According to DFT (PBEsol), Nb$_{3}$VO$_{8}$ (Cmmm, No. 65) (remark: not the ground state; doubtful) has a V/N of 11.3 Å3/atom.
According to PET-OMat-S (machine-learned potential), Cu$_{4}$Al$_{3}$ (C2/m, No. 12) (+2% biaxial strain parallel to (001)) has an energy relative to the unstrained structure of 3.928 meV atom⁻¹ and a mean in-plane stress σ$_{∥}$ (positive = tensile) of 2.389 GPa.
At the PET-OMat-S (machine-learned potential) level, W3MoO12 (P4mm) (-2% biaxial strain in the (001) plane) shows a V/N of 14.0 Å3/atom.
According to DFT-LDA, 2H-WSSe (P63mc) (+3.6% shear strain between [0001] and [11-20]) has an energy relative to the unstrained structure of 1.558 meV atom⁻¹ and a shear stress σ$_{s}$ of 0.730 GPa.